{"formula": "InGaZnO4 in the amorphous phase", "case": "Ga atom (bonded to 4 O; 3.92 Å from the defect) at an O vacancy holding one H (charge -1; as H on metal; the missing O was bonded to 1 In, 1 Ga and 1 Zn; nearest metals Ga at 1.4 Å, In at 1.7 Å, Zn at 2.2 Å, Zn at 3.3 Å and In at 3.5 Å)", "xc": "r2SCAN meta-GGA", "remark": "not checked against measurements; a learned potential made the glass; metals trap two of the electrons, and in HSE06 such forms are almost never as stable as charge +1; without the cell's charged background, about 0.2 eV higher per unit of positive charge; with the core hole its sign may differ", "initial-state Ga 1s core-level binding energy shift relative to the Ga average in the defect-free film [eV]": 0.16, "change in the atom's initial-state Ga 1s binding energy on introducing the defect [eV]": 0.07}